DFT results

DFT-r2SCAN run on Mg6RhPd in #139 finished: heat of formation = -0.35 eV per atom
r²SCAN+rVV10 run on CeAuSb in #194 finished: heat of formation = -1.01 eV per atom
DFT-r2SCAN run on BaSr2Sc2O6 in #139 finished: heat of formation = -3.33 eV per atom
DFT-r2SCAN run on NbAuZn2 in #123 finished: heat of formation = -0.17 eV per atom
DFT-r2SCAN run on CsNaPtH6 in P312 finished: heat of formation = -0.40 eV per atom
DFT-r2SCAN run on Ca2ZnIn2 in #12 finished: heat of formation = -0.48 eV per atom
r²SCAN+U run on PbPuV2O8 in #12 finished: heat of formation = -2.51 eV per atom
DFT-r2SCAN run on Sr3Zn2In3 in #63 finished: heat of formation = -0.46 eV per atom